Within DFT-HSE06, substitutional Hg on the Si site (Hg(Si)) in β-Si₃N₄ (space group P6₃/m, No. 176) (charge -3, spin 1/2, about Cs symmetry, nucleus: N with 3 Si at 1.74 to 1.79 Å, 2.61 Å from the atom with the most spin) (remark: this charge is never the stable one) is found to have an isotropic ¹⁴N hyperfine coupling a of 9.18 MHz, an axial ¹⁴N hyperfine coupling b (A∥ = a + 2b) of 4.47 MHz, a quadrupole coupling eQVzz/h of ¹⁴N of -2.02 MHz, a field-gradient asymmetry η of 0.21, a net spin on the atom (in its Voronoi cell) of 0.086 electrons and a net s spin on the atom (in its PAW sphere) of 0.004 electrons.